Calculated properties

1. cesium barium copper bromide (CsBaCuBr4) in P2_1/m, #11: r2SCAN+rVV10 calculated smallest direct band-gap energy Eg,dir 2.99 eV
2. RbSCN (rubidium thiocyanate) in Pnma, #62: r2SCAN+rVV10 atomic volume 27.9 Å³/atom
3. CrBe2 Laves phase: DFT (r2SCAN) NN Be–Be separation 2.13 angstrom, first-neighbor distance r(Cr–Be) 2.52 angstrom
4. Na2LiAsSe4 in I-4, #82: r2SCAN+rVV10 formation energy per atom -0.82 eV/atom